Calculated properties

[r2SCAN] GaN with 41.7% cation-site Sc doping in the layered-hexagonal (h-BN-type) phase, layers held planar, clamped to the wurtzite phase's (0001) plane at -1% biaxial strain, one quasi-random Ga28Sc20N48 cell (remark: not checked against measurements): ΔE relative to the wurtzite film = 325.9 meV per formula unit
[r2SCAN+rVV10] perovskite CaTiO3 with 1 Zr for Ti in 8 formula units, stress-free, space group P1, pseudocubic axes a ≤ b ≤ c (remark: not checked against measurements): unit-cell edge length a = 3.828 Å, unit-cell edge length b = 3.840 Å, lattice constant c = 3.845 Å, cell volume per formula unit = 56.50 Å3, average M–X–M angle between connected octahedra = 152.7 deg, largest cell-angle deviation Δθ_max from 90° = 1.1 deg